Simulation summary

compound & space group & functional & remark & energy relative to the composition-weighted average of AgInO$_2$ and AuInO$_2$ in their R$\bar{3}$m forms [meV/atom] \\
\hline
AgAuIn$_2$O$_4$ & P2/m & OFR2 & doubtful: it includes the strain energy of another functional's geometry & -12.67 \\
Ag$_3$AuIn$_4$O$_8$ & R$\bar{3}$m & r²SCAN & - & -10.94 \\